Calculated properties

[r²SCAN] SrMg2TeO6 [C2/m]: crystal density = 4.25 g/cm³, decomposition energy ΔE_d (compound minus competing phases) = 62 meV per atom, cohesive energy per atom = 4.83 eV per atom
[PBE] BaLaTl2 [Fm-3m]: crystal density = 8.01 g/cm³, decomposition energy ΔE_d (compound minus competing phases) = 73 meV per atom, cohesive energy per atom = 2.88 eV per atom, density of states at the Fermi energy = 1.29 per eV per atom
[r²SCAN] Ta2Si (ditantalum silicide) [I4/mcm]: crystal density = 13.48 g/cm³, density of states at the Fermi energy = 0.48 per eV per atom [experiment: density 13.56 g/cm³ (Al2Cu type)]
[r2SCAN+rVV10] BaC4O4 (barium squarate) [C2/m]: crystal density = 3.26 g/cm³, decomposition energy ΔE_d (compound minus competing phases) = 346 meV per atom, cohesive energy per atom = 6.21 eV per atom
[r2SCAN+rVV10] YbMg2Sb2 [P-3m1]: crystal density = 5.62 g/cm³, decomposition energy ΔE_d (compound minus competing phases) = -91 meV per atom, cohesive energy per atom = 3.14 eV per atom
[r²SCAN] Mg2Pd4Si [P4/mmm]: crystal density = 7.66 g/cm³, decomposition energy ΔE_d (compound minus competing phases) = 81 meV per atom, cohesive energy per atom = 4.13 eV per atom, density of states at the Fermi energy = 0.22 per eV per atom
[r2SCAN+rVV10] Th2Pd2Bi [P4/mbm]: crystal density = 12.10 g/cm³, decomposition energy ΔE_d (compound minus competing phases) = -12 meV per atom, cohesive energy per atom = 5.72 eV per atom, density of states at the Fermi energy = 0.58 per eV per atom
[r2SCAN+rVV10] 1T-lithium titanium disulfide: crystal density = 3.11 g/cm³, decomposition energy ΔE_d (compound minus competing phases) = -37 meV per atom, cohesive energy per atom = 4.82 eV per atom, density of states at the Fermi energy = 0.33 per eV per atom